First-principles data

r2SCAN+U run on hexagonal V3Sr5O13 (P63/m, hexagonal) finished: largest local moment = 0.89 μB, J_s = 0.00 T, energy of the lowest non-ferromagnetic order relative to the ferromagnetic state = -5 meV per magnetic atom
r2SCAN+U+rVV10 run on orthorhombic CrCuO4 (Cmcm, orthorhombic) finished: largest local moment = 0.73 μB, J_s = 0.00 T, energy of the lowest non-ferromagnetic order relative to the ferromagnetic state = -2 meV per magnetic atom
r2SCAN meta-GGA run on hexagonal CrZrAs (P-62m, hexagonal) finished: largest local moment = 2.81 μB, J_s = 0.58 T, absolute spin polarisation at the Fermi level = 66 %, energy of the lowest non-ferromagnetic order relative to the ferromagnetic state = 41 meV per magnetic atom
r2SCAN+U run on monoclinic CrNa3F6 (P21/c, monoclinic) (remark: the magnetic order is undecided) finished: largest local moment = 2.41 μB, J_s = 0.29 T, energy of the lowest non-ferromagnetic order relative to the ferromagnetic state = 0.0 meV per magnetic atom
r2SCAN meta-GGA run on monoclinic Al3Fe3Mn2 (Cm, monoclinic) finished: largest local moment = 3.37 μB, J_s = 0.00 T, absolute spin polarisation at the Fermi level = 0.00 %, energy of the lowest non-ferromagnetic order relative to the ferromagnetic state = -45 meV per magnetic atom
r2SCAN meta-GGA run on trigonal AlFe8Ta2Ti (P3m1, trigonal) finished: largest local moment = 2.44 μB, J_s = 1.12 T, absolute spin polarisation at the Fermi level = 19 %, energy of the lowest non-ferromagnetic order relative to the ferromagnetic state = 23 meV per magnetic atom
r2SCAN meta-GGA run on spinel Cr2CdSe4 (Fd-3m, cubic) finished: largest local moment = 2.96 μB, J_s = 0.44 T, energy of the lowest non-ferromagnetic order relative to the ferromagnetic state = 17 meV per magnetic atom; vs measured: saturation magnetisation 0.45 T (extrapolated to 0 K)
r2SCAN meta-GGA run on tetragonal Cr5GeB2 (I4/mcm, tetragonal) finished: largest local moment = 1.88 μB, J_s = 0.00 T, absolute spin polarisation at the Fermi level = 0.00 %
r2SCAN+U run on olivine-type CoLiAsO4 finished: largest local moment = 2.61 μB, J_s = 0.00 T, energy of the lowest non-ferromagnetic order relative to the ferromagnetic state = -13 meV per magnetic atom
r2SCAN meta-GGA run on Sr3Ni2H9 (I4/mmm) finished: largest local moment = 0.70 μB, J_s = 0.00 T, absolute spin polarisation at the Fermi level = 0.00 %, energy of the lowest non-ferromagnetic order relative to the ferromagnetic state = -46 meV per magnetic atom
r2SCAN meta-GGA run on ScMnPt2 (P4/mmm) finished: largest local moment = 4.01 μB, J_s = 0.00 T, absolute spin polarisation at the Fermi level = 0.00 %, energy of the lowest non-ferromagnetic order relative to the ferromagnetic state = -91 meV per magnetic atom
r2SCAN+U run on monoclinic VHfO4 (C2/m, monoclinic) (remark: the magnetic order is undecided) finished: largest local moment = 0.74 μB, J_s = 0.15 T, energy of the lowest non-ferromagnetic order relative to the ferromagnetic state = 0.0 meV per magnetic atom
r2SCAN meta-GGA run on FePd10B3 (Fm-3m) finished: largest local moment = 3.66 μB, J_s = 0.00 T, absolute spin polarisation at the Fermi level = 0.00 %, energy of the lowest non-ferromagnetic order relative to the ferromagnetic state = -28 meV per magnetic atom
r2SCAN+U run on monoclinic Fe7Li5O12 (P2/m, monoclinic) finished: largest local moment = 4.01 μB, J_s = 1.30 T, energy of the lowest non-ferromagnetic order relative to the ferromagnetic state = -22 meV per magnetic atom
r2SCAN+U run on orthorhombic V2SrO5 (Pmmn, orthorhombic) finished: largest local moment = 0.71 μB, J_s = 0.00 T, energy of the lowest non-ferromagnetic order relative to the ferromagnetic state = -16 meV per magnetic atom
r2SCAN meta-GGA run on trigonal AlCo3Fe5Nb3 (P3m1, trigonal) finished: largest local moment = 2.59 μB, J_s = 1.03 T, absolute spin polarisation at the Fermi level = 10 %, energy of the lowest non-ferromagnetic order relative to the ferromagnetic state = 12 meV per magnetic atom